crystal & symmetry & system & method & remark & result & experimental value \\
\hline
ZrTaC$_{2}$ & R$\bar{3}$m & under uniaxial strain of +1.2% in the [0001] direction & PW91 & - & electronic density of states near the Fermi level (within about 0.2 eV) 0.285 states/eV per atom; Fermi velocity averaged over the Fermi surface 7.238 10⁵ m/s & - \\
CsTlI3 & Pm-3m & - & SevenNet-0 (machine-learned potential) & - & polycrystalline longitudinal sound velocity 1.736 km s⁻¹; polycrystalline shear wave velocity 0.737 km s⁻¹; Θ$_{D}$ (elastic) 67.63 K & - \\
MgCdSSe & P3m1 & - & PBE & - & lattice parameter a 4.210 Å; c 6.868 Å; ρ 3.903 g/cm3; average nearest-neighbor distance 2.553 Å; minimum distance from Cd to its nearest neighbors 2.570 Å; maximum first-shell Cd–neighbour separation r$_{max}$ 2.640 Å & - \\
Cd4GeSiO8 & P3m1 & - & PBEsol & - & volume 13.5 Å³ per atom & - \\
Zr$_{5}$C$_{2}$N$_{3}$ & R$\bar{3}$m & - & PBEsol & doubtful: it includes the strain energy of another functional's geometry & formation enthalpy -1.72 eV/atom & - \\
ilmenite cadmium metastannate & R$\bar{3}$ & - & TPSS & - & theoretical lowest direct band-gap energy E$_{dir}$ 1.185 eV & band gap 3.07 eV (ilmenite) \\
TaSi2CGe2 & P3m1 & - & PET-OMat-S (machine-learned potential) & - & wavenumber of the lowest-lying optical phonon at the Brillouin zone centre (negative if imaginary) 37.59 1/cm & - \\
La$_{8}$Te & P$\bar{6}$2m & - & PBEsol & - & electronic density of states near the Fermi level (within about 0.2 eV) 1.493 states/eV per atom & - \\
TiSi$_{3}$O$_{8}$ & P$\bar{4}$ & - & PBE & - & volume 17.6 Å³ per atom & - \\
HfTi$_{3}$O$_{8}$ & C222 & (100)-plane biaxial strain: -3% & PBE & - & theoretical lowest direct band-gap energy E$_{dir}$ 2.117 eV & - \\
BaCaTi$_{2}$O$_{6}$ & P4/mmm & - & r2SCAN & - & lattice parameter a 3.931 Å; c 7.848 Å; ρ 5.056 g/cm3; average nearest-neighbor distance 2.107 Å; minimum distance from Ba to its nearest neighbors 2.779 Å; maximum first-shell Ba–neighbour separation r$_{max}$ 2.854 Å & - \\
InAu$_{3}$O$_{2}$ & R$\bar{3}$m & - & PBEsol & doubtful & electronic density of states near the Fermi level (within about 0.2 eV) 0.045 states/eV per atom & - \\
Ge3Si3N8 & Pm & +0.75% biaxial strain in the (100) plane & PET-MAD-S 1.6 (machine-learned potential) & - & volume 11.4 Å³ per atom & - \\
Ba3ZrHf2O9 & P4/mmm & - & WC & doubtful: it includes the strain energy of another functional's geometry & formation enthalpy -3.59 eV/atom & - \\
CoPt$_{3}$Si$_{8}$ & Cmmm & - & r2SCAN & doubtful: it includes the strain energy of another functional's geometry & formation enthalpy -0.44 eV/atom & - \\
Ba$_{2}$SrZr$_{3}$O$_{9}$ & P4/mmm & - & rigid-ion Morse (force field) & without LO-TO splitting & highest optical phonon frequency at Γ 880 1/cm & - \\
HfSi5N8 & F-43m & - & GFN1-xTB (tight binding) & - & volume 9.7 Å³ per atom & - \\
PbMgSe2 & R-3m & at 1 GPa & PBEsol & - & hole effective mass (harmonic mean over directions) 0.242 m_0 & - \\
HfMoSe4 & - & sheet & vdW-DF-cx & - & vacuum work function 5.75 eV & - \\
Ga5AlP5As & Cm & -1% biaxial strain in the (001) plane & PBE+D3(BJ) & - & theoretical lowest direct band-gap energy E$_{dir}$ 0.928 eV & - \\
anatase HfO2 & I41/amd & - & PBEsol & - & theoretical lowest direct band-gap energy E$_{dir}$ 4.645 eV & HfO2 (phase not stated): smallest direct gap 5.9 eV \\
TaSi3C2Ge2 & Pm & +1.6% uniaxial strain along [100], other dimensions held & PET-OMat-S (machine-learned potential) & - & strain energy per atom 2.939 meV atom⁻¹; longitudinal stress in uniaxial tension (+) or compression (−) 3.889 GPa & - \\
CuPt-type InGaAs$_{2}$ & - & (0001)-plane biaxial strain: +1% & PET-OMAD-S (machine-learned potential) & - & strain energy per atom 1.840 meV atom⁻¹; mean biaxial stress (tension positive) 1.164 GPa & - \\
WMoS$_{4}$ & P$\bar{6}$m2 & (0001)-plane biaxial strain: -3% & PBE+D3(BJ) & - & electron effective mass 0.45 m_0 & - \\